DFT results

compound & case & method & Hirshfeld charge on Ba [e] & charge on the methyl ligand from Hirshfeld population analysis [e] & Hirshfeld spin population on the Ba atom & Hirshfeld spin population ρ$_s$(CH₃) \\
\hline
gaseous BaMe & name: methylbarium & ωB97X-D3(BJ) & 0.46 & -0.46 & 0.97 & 0.03 \\